Computed values

According to DFT-PBEsol, cubic silver(I) oxide (Pn-3m) has a frequency of the lowest Γ-point optical mode (negative values denote imaginary frequencies) of 43.79 cm⁻¹. According to DFT (LDA), tetragonal BaTiO3 (P4mm) has a frequency of the lowest Γ-point optical mode (negative values denote imaginary frequencies) of -90.15 cm⁻¹. According to PBE+D3(BJ), O1-nickel dioxide (P-3m1) ((0001) biaxial strain, ε = -1%) has a frequency of the lowest Γ-point optical mode (negative values denote imaginary frequencies) of 487.1 cm⁻¹. According to MACE-MPA-0 (machine-learned potential), CSiO4 (F-43m) has a frequency of the lowest Γ-point optical mode (negative values denote imaginary frequencies) of -201.7 cm⁻¹. At the CHGNet 0.3.0 (machine-learned potential) level, a two-dimensional (2D) nanosheet of WSeTe (under an in-plane biaxial strain of -2%) shows a frequency of the lowest Γ-point optical mode (negative values denote imaginary frequencies) of 92.72 cm⁻¹. According to DFT-PBEsol, ZnTe (P63mc) has a frequency of the lowest Γ-point optical mode (negative values denote imaginary frequencies) of 33.39 cm⁻¹. At the DFT-PBEsol level, CuAu-ordered GaAs0.5Sb0.5 (P-4m2) ((001) biaxial strain, ε = -1.2%) shows a frequency of the lowest Γ-point optical mode (negative values denote imaginary frequencies) of 57.17 cm⁻¹. According to PBE+D3(BJ), Mo2SSe2Te (P3m1) has a frequency of the lowest Γ-point optical mode (negative values denote imaginary frequencies) of 31.50 cm⁻¹. At the PET-OMat-S (machine-learned potential) level, ordered AlP0.5Sb0.5 (R3m) (lattice fixed to that of Al2PAs) shows a frequency of the lowest Γ-point optical mode (negative values denote imaginary frequencies) of 39.91 cm⁻¹. At the SevenNet-0 (machine-learned potential) level, hexagonal WC (P-6m2) (+1.2% shear strain between [1-100] and [11-20]) shows a frequency of the lowest Γ-point optical mode (negative values denote imaginary frequencies) of 400.9 cm⁻¹. According to PET-OMAD-S (machine-learned potential), LaAgO2 (lanthanum silver oxide) (R-3m) (-2% [0001] uniaxial strain) has a frequency of the lowest Γ-point optical mode (negative values denote imaginary frequencies) of 98.21 cm⁻¹. At the MACE-MPA-0 (machine-learned potential) level, CuInSn2O6 (copper indium tin oxide) (R3) shows a frequency of the lowest Γ-point optical mode (negative values denote imaginary frequencies) of 78.98 cm⁻¹. At the DFT-PBE level, cubic BaMoO3 ((110) biaxial strain, ε = +3%) shows a frequency of the lowest Γ-point optical mode (negative values denote imaginary frequencies) of 104.7 cm⁻¹. According to vdW-DF-cx, wurtzite gallium nitride (P63mc) has a frequency of the lowest Γ-point optical mode (negative values denote imaginary frequencies) of 142.3 cm⁻¹. At the DFT-PBE level, defect chalcopyrite ZnGa2Se4 (I-4) (+2% biaxial strain in the (001) plane) shows a frequency of the lowest Γ-point optical mode (negative values denote imaginary frequencies) of 77.26 cm⁻¹, a relative permittivity εr (electronic contribution, averaged over directions) of 7.631 and a polarization-averaged long-wavelength refractive index of 2.763. According to MACE-MPA-0 (machine-learned potential), YSc2In2N5 (yttrium scandium indium nitride) (R-3m) has a frequency of the lowest Γ-point optical mode (negative values denote imaginary frequencies) of 66.13 cm⁻¹. According to MEAM (force field), Pt2Mo-type VNi2 (Immm) (-1% [100] uniaxial strain) (remark: doubtful: it relaxed to a cell whose proportions differ from the given one's by over 8%) has a frequency of the lowest Γ-point optical mode (negative values denote imaginary frequencies) of 230.6 cm⁻¹. According to MACE-MPA-0 (machine-learned potential), HfZrSi2O8 (I-4m2) (+1.5% biaxial strain in the (001) plane) has a frequency of the lowest Γ-point optical mode (negative values denote imaginary frequencies) of 157.8 cm⁻¹. According to DFT-PBEsol, Cu2CaSnSe4 (copper calcium tin selenide) (I-42m) has a frequency of the lowest Γ-point optical mode (negative values denote imaginary frequencies) of 33.86 cm⁻¹. At the CHGNet 0.3.0+D3(BJ) (machine-learned potential) level, a two-dimensional (2D) nanosheet of ordered AlTe0.5Se0.5 shows a frequency of the lowest Γ-point optical mode (negative values denote imaginary frequencies) of 22.81 cm⁻¹. According to DFT-PBE, YGa2AlN4 (yttrium gallium aluminum nitride) (Pm) has a frequency of the lowest Γ-point optical mode (negative values denote imaginary frequencies) of 112.5 cm⁻¹. According to CHGNet 0.3.0 (machine-learned potential), SiGe (P21/m) has a frequency of the lowest Γ-point optical mode (negative values denote imaginary frequencies) of 40.28 cm⁻¹. According to GFN1-xTB (tight binding), a two-dimensional (2D) nanosheet of ordered W0.5Mo0.5Se2 (in-plane uniaxial ε = +1.5%, ⊥ shortest lattice translation, other dimensions kept constant) has a frequency of the lowest Γ-point optical mode (negative values denote imaginary frequencies) of 87.55 cm⁻¹. According to DFT-PBE, a two-dimensional (2D) nanosheet of SnZnTe2 (tin zinc telluride) (under an in-plane biaxial strain of +3%) has a frequency of the lowest Γ-point optical mode (negative values denote imaginary frequencies) of 21.54 cm⁻¹. According to DFT-PBEsol, InGaNSb (Pmm2) has a frequency of the lowest Γ-point optical mode (negative values denote imaginary frequencies) of 71.21 cm⁻¹. According to MACE-MPA-0 (machine-learned potential), GeVCSn (P3m1) has a frequency of the lowest Γ-point optical mode (negative values denote imaginary frequencies) of -25.62 cm⁻¹. According to DFT-r2SCAN, Si (C2/m) has a frequency of the lowest Γ-point optical mode (negative values denote imaginary frequencies) of 98.68 cm⁻¹. At the DFT-PBEsol level, cesium fluorosilicate (Fm-3m) (pressure: 5 GPa) shows a frequency of the lowest Γ-point optical mode (negative values denote imaginary frequencies) of 88.18 cm⁻¹. According to DFT-PBEsol, cubic SrTiO3 (Pm-3m) (+2.4% biaxial strain in the (110) plane, other dimensions held) has a frequency of the lowest Γ-point optical mode (negative values denote imaginary frequencies) of -204.0 cm⁻¹. According to PBE+D3(BJ), InGaS2 (R3m) has a frequency of the lowest Γ-point optical mode (negative values denote imaginary frequencies) of 56.50 cm⁻¹. According to DFT-r2SCAN, L10 VIr (P4/mmm) ((001) biaxial strain, ε = +1.5%) has a frequency of the lowest Γ-point optical mode (negative values denote imaginary frequencies) of 166.9 cm⁻¹. According to DFT-PBEsol, ordered Si0.125Ge0.875 (P-43m) ((111) biaxial strain, ε = +1.6%) has a frequency of the lowest Γ-point optical mode (negative values denote imaginary frequencies) of 73.35 cm⁻¹.